Computed values

| Crystal | Space group | Case | Functional | Remark | Result |
|---|---|---|---|---|---|
| (110) Nb3Ti4 surface | I4/mmm | thickness t = 11.5 Å | r²SCAN+D3(BJ) | - | mean density of states in a window of roughly ±0.2 eV centred on E_F 1.501 states/eV per atom |
| Pd2Ge | I4/mmm | (101) surface, 13.3 Å film | LDA | - | mean density of states in a window of roughly ±0.2 eV centred on E_F 0.298 states/eV per atom |
| SrScSn | P4/nmm | (100) surface, 4.8 Å film | MS1 | - | mean density of states in a window of roughly ±0.2 eV centred on E_F 1.632 states/eV per atom |
| (010) Au6Pd2Cr surface | C2/m | thickness t = 7.9 Å | WC | not the ground state | mean density of states in a window of roughly ±0.2 eV centred on E_F 0.432 states/eV per atom; DOS spin polarization near E_F 32.49 %; highest spin moment of any atom 4.247 Bohr magnetons |
| Co2AgCu | I4/mmm | - | HISS | - | mean density of states in a window of roughly ±0.2 eV centred on E_F 0.266 states/eV per atom; DOS spin polarization near E_F -22.07 % |
| Zr5Cu2Al | I4/mmm | (100) surface, 8.6 Å film | HSEsol | - | mean density of states in a window of roughly ±0.2 eV centred on E_F 0.801 states/eV per atom |
| (001) NiNbB2 surface | Pnma | thickness t = 4.1 Å | r²SCAN | - | mean density of states in a window of roughly ±0.2 eV centred on E_F 0.578 states/eV per atom |
| Au3Sb2 | R-3m | - | PBEsol | - | mean density of states in a window of roughly ±0.2 eV centred on E_F 0.422 states/eV per atom |
| BaSrBiF2 | I4mm | (100) surface, 6.2 Å film | PBEsol | doubtful | mean density of states in a window of roughly ±0.2 eV centred on E_F 0.480 states/eV per atom |
| Mo4Nb | Fmmm | - | HISS | - | mean density of states in a window of roughly ±0.2 eV centred on E_F 0.389 states/eV per atom |
| (10-10) SnRh3 surface | P63/mmc | thickness t = 14.5 Å | r²SCAN+SOC | doubtful | mean density of states in a window of roughly ±0.2 eV centred on E_F 0.774 states/eV per atom |
| (110) Zn3Ni2Nb surface | P4/mmm | thickness t = 8.1 Å | LDA | - | mean density of states in a window of roughly ±0.2 eV centred on E_F 0.602 states/eV per atom |
| (100) Sn2Rh2Ce surface | P4/nmm | thickness t = 4.4 Å | mBEEF | - | mean density of states in a window of roughly ±0.2 eV centred on E_F 0.847 states/eV per atom; DOS spin polarization near E_F 26.88 %; highest spin moment of any atom 0.640 Bohr magnetons |
| W3V4Ti2 | P-3m1 | - | r²SCAN+D3(BJ) | - | mean density of states in a window of roughly ±0.2 eV centred on E_F 1.418 states/eV per atom |
| Co3PdNi2 | P3m1 | (11-20) surface, 7.6 Å film | HSE06 | doubtful: the cells may be in different spin or electronic states, so their differences needn't come from the stated change | mean density of states in a window of roughly ±0.2 eV centred on E_F 0.221 states/eV per atom; DOS spin polarization near E_F 12.32 % |
| Fe2Ir | C2/m | (110) surface, 10.5 Å film | LDA | - | mean density of states in a window of roughly ±0.2 eV centred on E_F 1.287 states/eV per atom; DOS spin polarization near E_F -14.77 %; highest spin moment of any atom 3.087 Bohr magnetons |
| AlZnAgSc | F-43m | - | optPBE-vdW | - | mean density of states in a window of roughly ±0.2 eV centred on E_F 0.311 states/eV per atom; Fermi-surface average of v_F 7.754 10⁵ m/s |
| (100) TlSe-type In0.5Ga0.5Se surface | I4/mcm | thickness t = 12.1 Å | LDA | - | mean density of states in a window of roughly ±0.2 eV centred on E_F 0.157 states/eV per atom |
| HfNbCSn | P63mc | - | PBEsol | - | mean density of states in a window of roughly ±0.2 eV centred on E_F 0.518 states/eV per atom; VRH shear modulus G 78.28 GPa; VRH-averaged elastic modulus E 202.6 GPa; C11 240.4 GPa; C12 132.4 GPa; C13 111.3 GPa |
| In3Pt2 | - | (0001)-oriented slab, t ≈ 11 Å, outermost In atoms replaced with Zn | OFR2 | - | mean density of states in a window of roughly ±0.2 eV centred on E_F 0.407 states/eV per atom |
| (10-10) Pd2Co3Fe surface | P-3m1 | thickness t = 4.5 Å | HSEsol | doubtful: the run may have ended in a false, metastable or unconverged electronic or spin state | mean density of states in a window of roughly ±0.2 eV centred on E_F 0.353 states/eV per atom; DOS spin polarization near E_F -21.21 % |
| (110) ordered Hf0.5Ti0.5Ag surface | P4mm | thickness t = 9.4 Å | HSE06 | - | mean density of states in a window of roughly ±0.2 eV centred on E_F 0.526 states/eV per atom |
| (100) Pd5V2 surface | C2/c | thickness t = 12.1 Å | HSE06 | - | mean density of states in a window of roughly ±0.2 eV centred on E_F 0.373 states/eV per atom; DOS spin polarization near E_F 6.74 %; highest spin moment of any atom 2.220 Bohr magnetons |
| (010) W2TaTi surface | Imm2 | thickness t = 4.5 Å | LDA | - | mean density of states in a window of roughly ±0.2 eV centred on E_F 1.284 states/eV per atom |